First-principles data

## zabuyelite (Li2CO3) (C2/c), (001) surface, 5.8 Å film
RPBE results
EA: 1.01 eV

## trigonal BrClCuLi (11-20) (P3m1, trigonal), film 7.8 angstroms in thickness
HSE06 results
EA: 2.37 eV

## rhombohedral bismuth(III) telluride (R-3m, rhombohedral), sheet, 1L
vdW-DF-cx results
EA: 4.41 eV
observed: Bi2Te3 (R-3m): electron affinity 5.2 eV

## tetragonal BeLiP (100) (P4/nmm, tetragonal), film 9.0 angstroms in thickness
PBE results
EA: 3.11 eV

## rhombohedral SSeTi (R3m, rhombohedral), sheet, 3-layer
PBE+D3(BJ) results
remark: doubtful
EA: 5.84 eV

## tetragonal bismuth oxyselenide (100) (I4/mmm, tetragonal), film 7.7 angstroms in thickness
LDA results
EA: 3.68 eV

## monoclinic As2GeOSi (010) (Cc, monoclinic), film 12.7 angstroms in thickness
AM05 results
EA: 4.21 eV

## rhombohedral BGaP2 (11-20) (R3m, rhombohedral), film 3.5 angstroms in thickness
LDA results
EA: 4.37 eV